First-principles data

[GFN1-xTB (tight binding)] BC8 Sn: ΔE vs. the cubic diamond phase = 62.35 meV/atom